First-principles data

With r²SCAN+U, we obtain for orthorhombic Sr$_4$Mo$_3$O$_{10}$ [Immm] a compression modulus of 162 GPa. Calculations on monoclinic Ca$_2$Pt$_6$P [C2/m] with r2SCAN meta-GGA yield a compression modulus of 160 GPa. Calculations on rhombohedral In$_3$Se$_2$ [R-3m] with r²SCAN+rVV10 yield a compression modulus of 42 GPa. Calculations on hexagonal Ni$_7$Ge$_4$ [P-6m2] with r2SCAN meta-GGA yield a compression modulus of 181 GPa. Calculations on MgPdZn [Imma] with r2SCAN meta-GGA yield a compression modulus of 107 GPa. With r2SCAN meta-GGA, we obtain for tetragonal Sc$_2$Mg$_2$Ir$_4$B [I4/mmm] a compression modulus of 162 GPa. Calculations on Ba4PtCu3 [Pmm2] with r2SCAN meta-GGA yield a compression modulus of 20 GPa. With r2SCAN meta-GGA, we obtain for cubic Ba$_2$NdIrO$_6$ [Fm-3m] a compression modulus of 145 GPa.